Simulation summary

compound & system & method & remark & result \\
\hline
amorphous In-Ga-O with In:Ga = 3:1 & O atom (bonded to 3 In and 1 Ga; 3.41 Å from the defect) at interstitial H (charge +1; as a hydroxyl; nearest metals Ga at 2.4 Å, In at 2.6 Å, In at 2.7 Å, In at 3.4 Å and In at 3.6 Å) & LAK on r²SCAN geometries & such values missed their lab check; a learned potential made the glass & ¹⁷O quadrupolar coupling constant C_Q -1.57 MHz \\
a-InGaZnO₄ with 6.9 surface OH sites per nm² & band of the Si-O stretch of OH bonded to Si (mixed with the bend of OH bonded to Ga and In; bend of OH bonded to two Zn; one mode per cell) at the reacting site after the step O-SiH3* + H2O → O-SiH2(OH)* + H2 (earlier: SiH3(NiPr2) binds at O-H and loses NiPr2 as HNiPr2), A_cell = 1.2 nm² & r²SCAN+rVV10 & one small patch, and a learned potential made the glass; the product may have lower forms & average length of the bonds undergoing the stretching vibration 1.629 Å; Cartesian IFC between the bonded atoms in the bond direction 26.6 eV/Å²; proportion of the band due to the named motion 36 % \\